Simulation summary

Compound & Space group & Functional & Energy of mixing ΔE$_{mix}$ (reference states: CrRh$_6$Pd and CrIr$_6$Pd, both in space group P4/mmm) [meV/atom] \\
\hline
CrIr$_4$Rh$_2$Pd & P-4m2, No. 115 & PET-OMat-S (machine-learned potential) & -12.47 \\